Computed values

- Co<sub>6</sub>TaTi<sub>5</sub>, (010) slab, t<sub>film</sub> ≈ 12 Å, surface ∥ parent {110}_cubic, outermost Co → Ni: BLYP net magnetization 0.01 μB per atom
- Mn2Au3Al [P4mm], (110) surface, 7.1 Å film: r2SCAN net magnetization 1.44 μB per atom
- Cu<sub>2</sub>Co<sub>5</sub> [No. 166], (11-20) face, 6.2-Å-thick slab: r²SCAN+rVV10 net magnetization 1.34 μB per atom
- Al<sub>5</sub>GaMn<sub>4</sub> [No. 12], (010) face, 7.9-Å-thick slab: WC net magnetization 1.11 μB per atom
- Co3Ni3Cu [P63/m]: r2SCAN net magnetization 1.13 μB per atom
- Fe<sub>4</sub>NbTi [No. 164], (10-10) face, 4.0-Å-thick slab: PBEsol+SOC (remark: doubtful) net magnetization 1.06 μB per atom
- Ni<sub>2</sub>Co<sub>3</sub>Fe<sub>2</sub>, (100) slab, ~8 Å thick, indexed on the ordered crystal's axes, outermost Fe replaced by Mn: PBEsol net magnetization 1.84 μB per atom
- Cu<sub>3</sub>Ag<sub>2</sub>Co [No. 164], (10-10) face, 9.2-Å-thick slab: GAM net magnetization 0.30 μB per atom
- Cu<sub>2</sub>LaF<sub>6</sub> [No. 12], (010) face, 6.1-Å-thick slab: r2SCAN net magnetization 0.11 μB per atom
- AgMnBr3 [C2/m, #12]: HSE06 net magnetization 1.00 μB per atom
- MoVF<sub>6</sub> [No. 148]: PBEsol net magnetization 0.62 μB per atom
- Al<sub>3</sub>Co<sub>5</sub>Fe<sub>4</sub> [No. 44]: PBEsol+SOC net magnetization 1.16 μB per atom
- MnTlAsI<sub>6</sub> [No. 149]: HSE06 net magnetization 0.56 μB per atom
- Co<sub>3</sub>Ti [No. 194], (0001) face, 10.3-Å-thick slab: r²SCAN+rVV10 (remark: doubtful) net magnetization 0.74 μB per atom
- SrMnZrN3, (110) film, about 9 Å thick (on the ordered crystal's own axes): PBEsol net magnetization 0.17 μB per atom
- FeRuZrSc [No. 216], (110) face, 4.5-Å-thick slab: HSE06 net magnetization 0.47 μB per atom
- EuOBr [P4/nmm]: HSE06 net magnetization 2.00 μB per atom
- ZnIrMnTi [No. 216]: LDA net magnetization 0.49 μB per atom
- Mn<sub>3</sub>CrTe<sub>8</sub> [No. 166], ultrathin sheet, layer count 2: SOGGA net magnetization 0.95 μB per atom
- CuSr<sub>2</sub>P<sub>2</sub>O<sub>8</sub> [No. 12], (001) face, 6.3-Å-thick slab: HSE06 (remark: not the ground state) net magnetization 0.08 μB per atom
- MnFeS2 [P-4m2], sheet, 2 layers: HSEsol net magnetization 1.75 μB per atom
- Zn<sub>3</sub>Mn<sub>2</sub>MgSe<sub>6</sub> [No. 189]: r2SCAN net magnetization 0.83 μB per atom
- Al<sub>4</sub>Mn<sub>2</sub>Sc [No. 139]: HSE06 net magnetization 0.75 μB per atom
- La3FeAu [C2/m], (010) surface, 3.8 Å film: PBEsol net magnetization 0.00 μB per atom
- NpSb<sub>2</sub> (neptunium diantimonide) [No. 64], (110) face, 8.6-Å-thick slab: PBEsol net magnetization 1.35 μB per atom
- Mg4Co [C2/c], (001) surface, 7.8 Å film: HISS net magnetization 0.35 μB per atom
- TiTaO4 [P2/c]: r²SCAN+SOC net magnetization 0.17 μB per atom
- L12 GaFe<sub>3</sub>: r2SCAN net magnetization 1.81 μB per atom
- Rh2CoAl3 [P4/mmm], (101) surface, 11.1 Å film: LDA net magnetization 0.00 μB per atom
- Al<sub>2</sub>AgMn [No. 123], (110) face, 7.9-Å-thick slab: PBEsol net magnetization 0.68 μB per atom
- K<sub>2</sub>OsBr<sub>6</sub> (potassium hexabromoosmate) [No. 12], (001) face, 11.9-Å-thick slab: PBEsol net magnetization 0.22 μB per atom
- ZnMn<sub>2</sub>C [No. 160], (11-20) face, 8.4-Å-thick slab: PBEsol net magnetization 0.95 μB per atom